DFT results

Formula  Space group  Method  Result
TiFeZn4  F-43m  DFT (r2SCAN)  number of electrons in occupied 3d states per Ti atom 3.2; E_F-referenced center of mass of the occupied Ti 3d partial DOS -1.65 eV; number of electrons in occupied 3d states per Fe atom 6.8; E_F-referenced center of mass of the occupied Fe 3d partial DOS -2.77 eV; number of electrons in occupied 3d states per Zn atom 10; E_F-referenced center of mass of the occupied Zn 3d partial DOS -8.03 eV
Sr2Pt4ZnIn3  P-4m2  DFT (r2SCAN)  number of electrons in occupied 5d states per Pt atom 9.2; E_F-referenced center of mass of the occupied Pt 5d partial DOS -3.06 eV; number of electrons in occupied 3d states per Zn atom 10; E_F-referenced center of mass of the occupied Zn 3d partial DOS -7.15 eV; number of electrons in occupied 5s states per In atom 1.4; E_F-referenced center of mass of the occupied In 5s partial DOS -5.99 eV
Ba2NiTe2F2  P-4m2, #115  DFT (r2SCAN)  number of electrons in occupied 5p states per Ba atom 6.0; E_F-referenced center of mass of the occupied Ba 5p partial DOS -13.06 eV; number of electrons in occupied 3d states per Ni atom 8.9; E_F-referenced center of mass of the occupied Ni 3d partial DOS -1.85 eV; number of electrons in occupied 5s states per Te atom 1.8; E_F-referenced center of mass of the occupied Te 5s partial DOS -10.89 eV
NiRh2Zn8  Immm, #71  DFT (r2SCAN)  number of electrons in occupied 3d states per Ni atom 9.1; E_F-referenced center of mass of the occupied Ni 3d partial DOS -1.83 eV; number of electrons in occupied 4d states per Rh atom 8.9; E_F-referenced center of mass of the occupied Rh 4d partial DOS -2.38 eV; number of electrons in occupied 3d states per Zn atom 10; E_F-referenced center of mass of the occupied Zn 3d partial DOS -7.51 eV